Computed values

LDA predicts that Be3ZnCd2Se3Te3 (#157) (remark: doubtful: it includes the strain energy of another functional's geometry) has an energy of mixing from BeCdSeTe and BeZnSeTe in the P3m1 structure of -2.339 meV/atom.